Computed values

At the r2SCAN meta-GGA level, Na8Pd3As (R-3m) shows a spectral bandwidth of optical hyperbolicity of 0.00 eV, a chroma C* of 1, a color coordinate L* of 71, a color coordinate a* of 1, a CIELAB b* of 0.00 and a minimum plasma energy over polarizations of 2.18 eV.
According to r2SCAN meta-GGA, In2Mg2Li (#63) has a spectral bandwidth of optical hyperbolicity of 0.00 eV, a chroma C* of 0.00, a color coordinate L* of 92, a color coordinate a* of 0.00, a CIELAB b* of 0.00 and a minimum plasma energy over polarizations of 4.03 eV.
According to r²SCAN+rVV10, Sc3RhC4 (Immm) has a spectral bandwidth of optical hyperbolicity of 0.51 eV, a chroma C* of 3, a color coordinate L* of 72, a color coordinate a* of -2, a CIELAB b* of 3 and a minimum plasma energy over polarizations of 1.46 eV.
At the r2SCAN meta-GGA level, Al2MgCa2 (#71) shows a spectral bandwidth of optical hyperbolicity of 0.00 eV, a chroma C* of 7, a color coordinate L* of 85, a color coordinate a* of 2, a CIELAB b* of 7 and a minimum plasma energy over polarizations of 3.12 eV.